Benchmark for ScBe5 (P6/mmm)

Density: calculated: PBE 2.396 g/cm³; r²SCAN 2.39 g/cm³; PBEsol 2.433 g/cm³ | lab: 2.381 g/cm³ (X-ray density)
Lattice constant a: calculated: r²SCAN 4.537 Å; PBEsol 4.495 Å; PBE 4.522 Å | lab: 4.55 Å (CaCu5 type)
Lattice constant c: calculated: PBE 3.523 Å; r²SCAN 3.513 Å; PBEsol 3.512 Å | lab: 3.5 Å (CaCu5 type)